Calculated properties

When MgRh2Si [Fm-3m, #225] is calculated with HSE, the atomic volume is 13.1 Å³/atom. When Bi3S3O2 [I4/mmm, #139] (uniaxial strain ε = +3% along [100]) is calculated with HISS, the calculated electronic band gap is 0.73 eV. We ran GGA-PBEsol on MgHg2Zn3S6 [P3m1] (remark: without LO-TO splitting) and found that its highest Γ-point phonon frequency is 380 1/cm. When Ba3Sc2S6 [I4/mmm, #139] is calculated with GGA-PBEsol, the calculated minimum vertical band gap is 1.013 eV.